Calculated properties

Calculations on NaLuSb2O6 (R3) with GAM yield a mh* (harmonic average over directions) of 1.849 m_e.